When ordered Rb₀.₅K₀.₅ClF₆ (R3̄) is calculated with r²SCAN, the hole eff. mass (directional harmonic avg.) is 5.833 m_e.